First-principles data

Calculations on Cd2AgCuBa2S5 (space group Cm, no. 8) with HSE06 yield an avg. distance from Cu to its 3 NNs of 2.320 angstrom and an avg. distance from Ag to its 3 NNs of 2.511 angstrom.